DFT results

With HSE06+D3(BJ), we obtain for trigonal Mo3 S7 Ta1 Te1 (P3m1, #156) a DOS within ~0.4 eV of EF of 0.183 states/eV per atom.
With PET-MAD-S 1.6 (machine-learned potential), we obtain for a neutral Sn-on-Si antisite (site 1 of 3) in Sn7Ge6Si3 (Pm) (32-atom cell, from the pure elements) a formation enthalpy of -0.1 eV.
With MS1, we obtain for monoclinic ordered Zr0.25Ti0.75Se2 (P2/m, #10) a DOS within ~0.4 eV of EF of 0.217 states/eV per atom.
With r2SCAN+rVV10, we obtain for tetragonal Mg1 Ni2 Sc3 (P4/mmm, #123) an enthalpy of formation of -0.3 eV atom⁻¹.
With PET-OMat-S (machine-learned potential), we obtain for orthorhombic Ga1 Mg1 Sc1 (Pnma, #62) a volume of 20 Å³/atom.
With HSEsol, we obtain for a (11-20)-oriented rhombohedral C4 Nb2 Ta1 W1 surface (R3m, #160) (slab thickness = 6.3 Å) a theoretical electronic band gap of 0.0 eV.
With HISS, we obtain for the (11-20) surface of YHfPt4Ga2 (P-6m2) (4.3 Å film) a theoretical electronic band gap of 0.0 eV.
With rVV10, we obtain for a (101)-oriented tetragonal Fe1 Pt2 surface (I4/mmm, #139) (slab thickness = 13.2 Å) a DOS within ~0.2 eV of EF of 0.841 states/eV per atom, a spin polarisation near the Fermi level of -19.81 % and a maximum local spin moment of 3.019 μ_B.